First-principles data

| Crystal | Symmetry | Case | Method | Result |
|---|---|---|---|---|
| Ba₂Mn₂O₅ | I4/mmm, no. 139 | transition: Néel | r2SCAN+U fit to orders, mean field | MFA antiferromagnetic transition temperature T_N by energy-mapping analysis 482 K |
| CoO₇Sr₂Ti₂ | C2/c, no. 15 | - | r2SCAN+U | calculated density 4.57 g/cm^3 |
| Ca₂O₆TaTl | P2₁/c, no. 14 | - | r2SCAN+rVV10 | formation enthalpy -2.74 eV atom⁻¹ |
| Ti₃W₅Zr₄ | Amm2, no. 38 | - | DFT (PBE) | net spin moment 0.00 μ_B/atom |